Calculated properties

| crystal | system | method | remark | minimum Xe ion energy to give the threshold recoil (for any lasting damage) [eV] | minimum electron energy to give the threshold recoil (for any lasting damage) [keV] |
|---|---|---|---|---|---|
| MoS2 | recoiling S atom, 2H polytype, bonded to 3 Mo, 150-atom cell at 0 K, at r2SCAN+rVV10's lattice, kicked along [0.7 0.3 -1 0.48], 31° from pointing at a bonded neighbour, on a line that passes 0.8 Å from the S atom 4.4 Å ahead | r²SCAN molecular dynamics | not checked against measurements; from the kinematics of one head-on collision with a free atom | 77.8 | 486 |